DFT results

| compound | space group | system | method | remark | result |
|---|---|---|---|---|---|
| Ba6AsP3 | R3 | holes | HSE06 + SOC | - | Seebeck coefficient at 300 K (doping 1e+18 per cm³) 693 μV/K; Seebeck coefficient at 300 K (doping 1e+19 per cm³) 494 μV/K; Seebeck coefficient at 300 K (doping 1e+20 per cm³) 298 μV/K; Seebeck coefficient at 300 K (doping 1e+21 per cm³) 111 μV/K |
| TiRuGe (titanium ruthenium germanide) | Ima2, orthorhombic | holes | HSE06 + SOC | - | Seebeck coefficient at 300 K (doping 1e+18 per cm³) 5 μV/K; Seebeck coefficient at 300 K (doping 1e+19 per cm³) 5 μV/K; Seebeck coefficient at 300 K (doping 1e+20 per cm³) 6 μV/K; Seebeck coefficient at 300 K (doping 1e+21 per cm³) 6 μV/K |
| Cu2CdSnTe3Se | Cm | holes | r2SCAN + SOC | The undoped crystal's own electrons and holes change the coefficient by 10 μV/K or more up to 10¹⁹ per cm³ at 300 K, up to 10²⁰ at 600 K and up to 10²⁰ at 900 K, and the second set's often at heavier doping and lower temperature too. Those values, of which some even have their sign reversed, hang on the gap, and on giving electrons and holes the same relaxation time. r2SCAN usually makes a gap too narrow. HSE06 gives these bands a gap of 0.51 eV | Seebeck coefficient at 300 K (doping 1e+18 per cm³) -29 μV/K; Seebeck coefficient at 300 K (doping 1e+19 per cm³) 151 μV/K; Seebeck coefficient at 300 K (doping 1e+20 per cm³) 105 μV/K; Seebeck coefficient at 300 K (doping 1e+21 per cm³) 40 μV/K |
| LuPt2B (lutetium platinum boride) | P6222, hexagonal | electrons | HSE06 + SOC | - | Seebeck coefficient at 300 K (doping 1e+18 per cm³) 22 μV/K; Seebeck coefficient at 300 K (doping 1e+19 per cm³) 22 μV/K; Seebeck coefficient at 300 K (doping 1e+20 per cm³) 18 μV/K; Seebeck coefficient at 300 K (doping 1e+21 per cm³) -30 μV/K |
| Na2Au | I4/mcm | holes | r2SCAN + SOC | The undoped crystal's own electrons and holes change the coefficient by 10 μV/K or more up to 10²¹ per cm³ at 300 K, up to 10²¹ at 600 K and up to 10²¹ at 900 K, and the second set's often at heavier doping and lower temperature too. Those values, of which some even have their sign reversed, hang on the overlap, and on giving electrons and holes the same relaxation time. r2SCAN can close a real gap | Seebeck coefficient at 300 K (doping 1e+18 per cm³) -2 μV/K; Seebeck coefficient at 300 K (doping 1e+19 per cm³) -2 μV/K; Seebeck coefficient at 300 K (doping 1e+20 per cm³) -2 μV/K; Seebeck coefficient at 300 K (doping 1e+21 per cm³) -3 μV/K |
| double perovskite WMgCa2O6 | - | holes | HSE06 + SOC | The holes are so heavy that they may hop rather than move in bands, which the calculation assumes | Seebeck coefficient at 300 K (doping 1e+18 per cm³) 775 μV/K; Seebeck coefficient at 300 K (doping 1e+19 per cm³) 576 μV/K; Seebeck coefficient at 300 K (doping 1e+20 per cm³) 380 μV/K; Seebeck coefficient at 300 K (doping 1e+21 per cm³) 195 μV/K |
| Al2Ag2TeS3 | C2, monoclinic | electrons | HSE06 + SOC | - | Seebeck coefficient at 300 K (doping 1e+18 per cm³) -304 μV/K; Seebeck coefficient at 300 K (doping 1e+19 per cm³) -129 μV/K; Seebeck coefficient at 300 K (doping 1e+20 per cm³) -35 μV/K |
| CsNbN2 (cesium niobium nitride) | Fd-3m, cubic | electrons | r2SCAN + SOC | - | Seebeck coefficient at 300 K (doping 1e+18 per cm³) -444 μV/K; Seebeck coefficient at 300 K (doping 1e+19 per cm³) -251 μV/K; Seebeck coefficient at 300 K (doping 1e+20 per cm³) -94 μV/K; Seebeck coefficient at 300 K (doping 1e+21 per cm³) -35 μV/K |